First-principles data

Within r²SCAN+rVV10, fcc Pt (110) on a monoclinic Lu₂SiO₅ (111̄) substrate is found to have a minimum interfacial distance of 2.03 angstrom and an interfacial dipole of 1.38 eV.
Within r²SCAN+rVV10, cubic HfN (100) on a tetragonal MgF₂ (100) substrate is found to have a minimum interfacial distance of 2.12 angstrom and an interfacial dipole of -1.42 eV.